DFT results

CsIrF6 (R-3m, No. 166)
functional: PBEsol+SOC
net magnetization: 0.14 μB/atom

Cu2CdSiS2Se2 (Fmm2, No. 42)
functional: PBEsol
bulk modulus B_0: 76 GPa

Hf3Pd2Al3 (P-62m, No. 189), under uniaxial strain of -2% in the [1-100] direction
functional: PBEsol
DOS within ~0.2 eV of E_F: 0.565 states/eV per atom
strain energy E_s: 2.196 meV per atom
longitudinal stress in uniaxial tension (+) or compression (−): -1.835 GPa

B2AsP (P-4m2, No. 115)
functional: HSE06
elastic Debye temperature θ_D: 854.1 K

Sr3Cu2Zn2As4 (P-3m1, No. 164), under biaxial strain of +1.2% in the (0001) plane
functional: r²SCAN
DOS within ~0.4 eV of E_F: 0.032 states/eV per atom
strain energy E_s: 2.914 meV per atom
average in-plane stress (tensile positive): 1.731 GPa

Ba3SrZn3Cl14 (P31m, No. 157)
functional: r²SCAN
formation energy: -2.23 eV atom⁻¹

NbWAl2Rh2 (Imm2, No. 44)
functional: HSEsol
DOS within ~0.2 eV of E_F: 0.641 states/eV per atom

Pt4NiHg (P4/mmm), on the lattice of Pt4NiZn
functional: HSEsol
DOS within ~0.2 eV of E_F: 0.353 states/eV per atom
degree of spin polarisation around E_F: -18.05 %
maximum site-projected spin moment: 1.188 Bohr magnetons